Simulation summary

| compound | symmetry | case | method | remark | result |
|---|---|---|---|---|---|
| tetragonal lanthanum gallium chloride La3Ga4Cl | I4/mcm | r2SCAN-relaxed structure | r²SCAN + Boltzmann transport with a constant relaxation time | this method missed its lab check on Hall coefficients for a constant mean free path; the mean Hall coefficient's sign depends on the scattering that is assumed | ordinary Hall effect (OHE) coefficient in a weak a-axis magnetic field at 295 K (negative for electrons) -1.06 ×10⁻¹⁰ m³/C; normal Hall coefficient at 295 K in a weak magnetic field parallel to c (negative for n-type conduction) 16.4 ×10⁻¹⁰ m³/C; direction-averaged initial slope dρ_H/dB of the ordinary Hall resistivity at 295 K (negative if electron-like) 4.77 ×10⁻¹⁰ m³/C |
| LaAuSb | P63/mmc | r2SCAN structure | HSE06 + Boltzmann transport with a constant relaxation time | the same calculation in r2SCAN missed its lab check on Hall coefficients for a constant mean free path; without dispersion, so weakly bound layers or chains may lie too far apart; its Fermi surface is small, so slight doping could change this greatly; this method found a gap on its coarse mesh, which may be false | ordinary Hall effect (OHE) coefficient in a weak a-axis magnetic field at 295 K (negative for electrons) 228 ×10⁻¹⁰ m³/C; normal Hall coefficient at 295 K in a weak magnetic field parallel to c (negative for n-type conduction) 388 ×10⁻¹⁰ m³/C; direction-averaged initial slope dρ_H/dB of the ordinary Hall resistivity at 295 K (negative if electron-like) 282 ×10⁻¹⁰ m³/C |
| C14 Laves phase CsNa2 | P63/mmc | r2SCAN-relaxed structure | PBEsol + Boltzmann transport with a constant relaxation time | the same calculation in r2SCAN missed its lab check on Hall coefficients for a constant mean free path | ordinary Hall effect (OHE) coefficient in a weak a-axis magnetic field at 295 K (negative for electrons) -10.1 ×10⁻¹⁰ m³/C; normal Hall coefficient at 295 K in a weak magnetic field parallel to c (negative for n-type conduction) 1.82 ×10⁻¹⁰ m³/C; direction-averaged initial slope dρ_H/dB of the ordinary Hall resistivity at 295 K (negative if electron-like) -6.10 ×10⁻¹⁰ m³/C |
| SrNi2Al9 | P6/mmm | r2SCAN structure | r²SCAN + Boltzmann transport with a constant mean free path | this method missed its lab check; the mean Hall coefficient's sign depends on the scattering that is assumed; the bands' parts of the mean Hall coefficient nearly cancel, so unequal scattering could change even its sign | ordinary Hall effect (OHE) coefficient in a weak a-axis magnetic field at 295 K (negative for electrons) -1.47 ×10⁻¹⁰ m³/C; normal Hall coefficient at 295 K in a weak magnetic field parallel to c (negative for n-type conduction) -1.38 ×10⁻¹⁰ m³/C; direction-averaged initial slope dρ_H/dB of the ordinary Hall resistivity at 295 K (negative if electron-like) -1.44 ×10⁻¹⁰ m³/C |
| filled skutterudite LaOs4Sb12 | - | r2SCAN-relaxed structure | HSE06 + Boltzmann transport with a constant relaxation time | the same calculation in r2SCAN missed its lab check on Hall coefficients for a constant mean free path | 295 K ordinary Hall coeff. (low field, − for electrons, + for holes) 24.4 ×10⁻¹⁰ m³/C |
| tetragonal lanthanum platinum germanide LaPtGe | I41md | r2SCAN-relaxed structure | PBEsol + Boltzmann transport with a constant relaxation time | the same calculation in r2SCAN missed its lab check on Hall coefficients for a constant mean free path | ordinary Hall effect (OHE) coefficient in a weak a-axis magnetic field at 295 K (negative for electrons) 4.47 ×10⁻¹⁰ m³/C; normal Hall coefficient at 295 K in a weak magnetic field parallel to c (negative for n-type conduction) -0.367 ×10⁻¹⁰ m³/C; direction-averaged initial slope dρ_H/dB of the ordinary Hall resistivity at 295 K (negative if electron-like) 2.86 ×10⁻¹⁰ m³/C |
| monoclinic scandium rhodium carbide Sc3RhC4 | C2/m | crystal structure from r2SCAN, cell edges c, a, b in order of increasing length | PBEsol + Boltzmann transport with a constant relaxation time | the same calculation in r2SCAN missed its lab check on Hall coefficients for a constant mean free path; so anisotropic that a polycrystal's value can lie far from the mean | direction-averaged initial slope dρ_H/dB of the ordinary Hall resistivity at 295 K (negative if electron-like) 12.1 ×10⁻¹⁰ m³/C |
| Cu2HfIn | Fm-3m | r2SCAN structure | r²SCAN + spin-orbit coupling + Boltzmann transport with a constant mean free path | the same calculation in r2SCAN missed its lab check | 295 K ordinary Hall coeff. (low field, − for electrons, + for holes) -2.57 ×10⁻¹⁰ m³/C |
| CoSn-type NiIn | - | r2SCAN-relaxed structure | LAK + Boltzmann transport with a constant mean free path | the same calculation in r2SCAN missed its lab check; so anisotropic that a polycrystal's value can lie far from the mean | ordinary Hall effect (OHE) coefficient in a weak a-axis magnetic field at 295 K (negative for electrons) 1.43 ×10⁻¹⁰ m³/C; normal Hall coefficient at 295 K in a weak magnetic field parallel to c (negative for n-type conduction) -19.1 ×10⁻¹⁰ m³/C; direction-averaged initial slope dρ_H/dB of the ordinary Hall resistivity at 295 K (negative if electron-like) -5.40 ×10⁻¹⁰ m³/C |
| hexagonal lutetium nickel boride Lu3Ni7B2 | P63/mmc | r2SCAN-relaxed structure | HSE06 + Boltzmann transport with a constant mean free path | the same calculation in r2SCAN missed its lab check | ordinary Hall effect (OHE) coefficient in a weak a-axis magnetic field at 295 K (negative for electrons) -3.00 ×10⁻¹⁰ m³/C; normal Hall coefficient at 295 K in a weak magnetic field parallel to c (negative for n-type conduction) -4.73 ×10⁻¹⁰ m³/C; direction-averaged initial slope dρ_H/dB of the ordinary Hall resistivity at 295 K (negative if electron-like) -3.58 ×10⁻¹⁰ m³/C |
| SrIn3 | P63/mmc | r2SCAN structure | PBEsol + Boltzmann transport with a constant relaxation time | the same calculation in r2SCAN missed its lab check on Hall coefficients for a constant mean free path | ordinary Hall effect (OHE) coefficient in a weak a-axis magnetic field at 295 K (negative for electrons) 0.971 ×10⁻¹⁰ m³/C; normal Hall coefficient at 295 K in a weak magnetic field parallel to c (negative for n-type conduction) 6.45 ×10⁻¹⁰ m³/C; direction-averaged initial slope dρ_H/dB of the ordinary Hall resistivity at 295 K (negative if electron-like) 2.80 ×10⁻¹⁰ m³/C |
| NiSi2P3 | Imm2 | r2SCAN structure, axes a < c < b | r²SCAN + Boltzmann transport with a constant mean free path | this method missed its lab check; so anisotropic that a polycrystal's value can lie far from the mean | ordinary Hall effect (OHE) coefficient in a weak a-axis magnetic field at 295 K (negative for electrons) 43.7 ×10⁻¹⁰ m³/C; initial slope dρ_H/dB of the ordinary Hall resistivity for B ∥ b at 295 K (negative if electron-like) 7.76 ×10⁻¹⁰ m³/C; normal Hall coefficient at 295 K in a weak magnetic field parallel to c (negative for n-type conduction) 7.05 ×10⁻¹⁰ m³/C; direction-averaged initial slope dρ_H/dB of the ordinary Hall resistivity at 295 K (negative if electron-like) 19.5 ×10⁻¹⁰ m³/C |
| hexagonal intermetallic La3TiBi5 | P63/mcm | r2SCAN-relaxed structure | r²SCAN + Boltzmann transport with a constant mean free path | this method missed its lab check; without dispersion, so weakly bound layers or chains may lie too far apart; the mean Hall coefficient's sign depends on the scattering that is assumed; so anisotropic that a polycrystal's value can lie far from the mean | ordinary Hall effect (OHE) coefficient in a weak a-axis magnetic field at 295 K (negative for electrons) 7.52 ×10⁻¹⁰ m³/C; normal Hall coefficient at 295 K in a weak magnetic field parallel to c (negative for n-type conduction) -23.4 ×10⁻¹⁰ m³/C; direction-averaged initial slope dρ_H/dB of the ordinary Hall resistivity at 295 K (negative if electron-like) -2.80 ×10⁻¹⁰ m³/C |
| orthorhombic calcium indium nitride Ca2InN | Cmcm | r²SCAN geometry, a < c < b setting | LAK + Boltzmann transport with a constant mean free path | the same calculation in r2SCAN missed its lab check; so anisotropic that a polycrystal's value can lie far from the mean; numerically unsure, as it hardly conducts in one direction | ordinary Hall effect (OHE) coefficient in a weak a-axis magnetic field at 295 K (negative for electrons) 9.98 ×10⁻¹⁰ m³/C; initial slope dρ_H/dB of the ordinary Hall resistivity for B ∥ b at 295 K (negative if electron-like) 7.58 ×10⁻¹⁰ m³/C; normal Hall coefficient at 295 K in a weak magnetic field parallel to c (negative for n-type conduction) 21.3 ×10⁻¹⁰ m³/C; direction-averaged initial slope dρ_H/dB of the ordinary Hall resistivity at 295 K (negative if electron-like) 13.0 ×10⁻¹⁰ m³/C |
| 1T-TiTe2 | - | r2SCAN-relaxed structure | r²SCAN + Boltzmann transport with a constant relaxation time | this method missed its lab check on Hall coefficients for a constant mean free path; without dispersion, so weakly bound layers or chains may lie too far apart; the lattice has imaginary phonons at 295 K in one or more functionals; the mean Hall coefficient's sign depends on the scattering that is assumed; so anisotropic that a polycrystal's value can lie far from the mean | ordinary Hall effect (OHE) coefficient in a weak a-axis magnetic field at 295 K (negative for electrons) -22.7 ×10⁻¹⁰ m³/C; normal Hall coefficient at 295 K in a weak magnetic field parallel to c (negative for n-type conduction) 22.4 ×10⁻¹⁰ m³/C; direction-averaged initial slope dρ_H/dB of the ordinary Hall resistivity at 295 K (negative if electron-like) -7.69 ×10⁻¹⁰ m³/C |
| hexagonal barium cadmium germanide BaCdGe | P63/mmc | r2SCAN-relaxed structure | r²SCAN + spin-orbit coupling + Boltzmann transport with a constant mean free path | the same calculation in r2SCAN missed its lab check; its Fermi surface is small, so slight doping could change this greatly; the mean Hall coefficient's sign depends on the scattering that is assumed; so anisotropic that a polycrystal's value can lie far from the mean | ordinary Hall effect (OHE) coefficient in a weak a-axis magnetic field at 295 K (negative for electrons) -107 ×10⁻¹⁰ m³/C; normal Hall coefficient at 295 K in a weak magnetic field parallel to c (negative for n-type conduction) 48.1 ×10⁻¹⁰ m³/C; direction-averaged initial slope dρ_H/dB of the ordinary Hall resistivity at 295 K (negative if electron-like) -55.4 ×10⁻¹⁰ m³/C |